Ca2AuAs(011) surface (P21/m) was studied in DFT-r2SCAN, where its surface energy equals 0.66 J m⁻².